First-principles data

Within HSE12s, O substituting for C (O_C) (site 3 of 3) in C5Ta3Zr2 in R-3m (dopant: O, 20%) is found to have a density of states N(E) averaged over approximately E_F ± 0.4 eV of 0.324 states/eV per atom. Within r²SCAN, Ga substituting for Sn (Ga_Sn) in Au2PdSn3 in R-3c (dopant: Ga, 8.33%) is found to have a density of states N(E) averaged over approximately E_F ± 0.4 eV of 0.346 states/eV per atom. Within PBEsol, Th3P4-type Np3As4 in I-43d is found to have a density of states N(E) averaged over approximately E_F ± 0.4 eV of 2.451 states/eV per atom, a spin polarization near the Fermi level of 87.01 % and a maximum site-projected spin moment of 2.943 Bohr magnetons. Experiment gives Np3As4 (I-43d) an ordered moment of 1.74 μB (Th3P4 type, for Np). Within optPBE-vdW, Al3Cu2PdZr3 in P-62m is found to have a density of states N(E) averaged over approximately E_F ± 0.4 eV of 0.588 states/eV per atom. Within SCAN+rVV10, AgCrPd14 in P4/mmm is found to have a density of states N(E) averaged over approximately E_F ± 0.4 eV of 1.210 states/eV per atom, a spin polarization near the Fermi level of 30.68 % and a maximum site-projected spin moment of 3.316 Bohr magnetons. Within r2SCAN+SOC, the neutral Pt vacancy (V_Pt) in GaMgPt2 in P4/mmm (supercell of 32 atoms) is found to have a density of states N(E) averaged over approximately E_F ± 0.4 eV of 0.268 states/eV per atom. Within r²SCAN, MgV5Ru6 in Immm is found to have a density of states N(E) averaged over approximately E_F ± 0.4 eV of 1.062 states/eV per atom. Within HSE06, Cu substituting for Ag (Cu_Ag) (next to 8 Ag and 4 Au) in Ag2Au in Fddd (1 in every 16 substituted) is found to have a density of states N(E) averaged over approximately E_F ± 0.4 eV of 0.241 states/eV per atom. HfIrSn in Pnma was studied in SCAN, where its density of states N(E) averaged over approximately E_F ± 0.4 eV equals 0.435 states/eV per atom. Within HSE03, Ga substituting for B (Ga_B) in B27-titanium monoboride (dopant: Ga, 25%) is found to have a density of states N(E) averaged over approximately E_F ± 0.4 eV of 0.438 states/eV per atom. Within AM05, the neutral Sn vacancy (V_Sn) (site 1 of 3) in Au3Ba2GeSn4 in P-4m2 (supercell of 30 atoms) is found to have a density of states N(E) averaged over approximately E_F ± 0.4 eV of 0.389 states/eV per atom. A15 AuTa3 was studied in rev-vdW-DF2, where its density of states N(E) averaged over approximately E_F ± 0.4 eV equals 1.109 states/eV per atom. Within PBEsol, the neutral Ir vacancy (V_Ir) in CoFe4IrSi2 in P-4m2 (supercell of 32 atoms) is found to have a density of states N(E) averaged over approximately E_F ± 0.4 eV of 0.601 states/eV per atom, a spin polarization near the Fermi level of 2.86 %, a net μ_spin per cell of 36.38 Bohr magnetons and a maximum site-projected spin moment of 2.684 Bohr magnetons. A neutral Zn vacancy (6-fold site) in La3Ag5Zn6 in C2/m (28-atom cell) was studied in HSE06, where its density of states N(E) averaged over approximately E_F ± 0.4 eV equals 0.509 states/eV per atom. Ag substituting for Rh (Ag_Rh) in CMgNiRh2 in P4/mmm (1 in every 12 substituted) was studied in HSE03, where its density of states N(E) averaged over approximately E_F ± 0.4 eV equals 0.281 states/eV per atom. Ni substituting for Ta (Ni_Ta) in ditantalum silicide in I4/mcm (1 in every 16 substituted) was studied in r²SCAN, where its density of states N(E) averaged over approximately E_F ± 0.4 eV equals 0.533 states/eV per atom.